Simulation summary

Compound; Symmetry; Case; Functional; Remark; Surface energy [J/m2]
KHf4Nb2N9; P2/m; (10-1) surface; r2SCAN meta-GGA; may be polar; 1.27
Li8Mg3Zn3S10; Pmm2, No. 25; (011) slab; r2SCAN meta-GGA; -; 0.63
ErPt3Ga2; P63/mmc; (0001) surface; r2SCAN meta-GGA; -; 1.35
PbMg16Hf15N32; P-4m2, No. 115; (112) slab; r2SCAN meta-GGA; -; 2.36
ZnAl16Sn7O32; Pm, No. 6; (001) slab; r2SCAN meta-GGA; -; 1.01
In3Al7Sb10; C222, No. 21; (150) slab; r2SCAN+rVV10; -; 0.69
H2SiCO; Pnma, No. 62; (001) slab; r2SCAN+rVV10; -; 0.11
TaNiPt; I4mm, No. 107; (001) slab, spin polarisation off; r2SCAN meta-GGA; -; 2.58
TaNi2Be; P6_3/mmc, No. 194; (10-13) slab, spin polarisation off; DFT (PBEsol); -; 2.76
K3BiO; Cm, No. 8; (31-1) slab; r2SCAN+rVV10; may be polar; 0.34
GaAl3Sb4; Pmn2_1, No. 31; (100) slab; r2SCAN+rVV10; -; 0.67
InGaI3; P2_1/c, No. 14; (011) slab; r2SCAN+rVV10; -; 0.17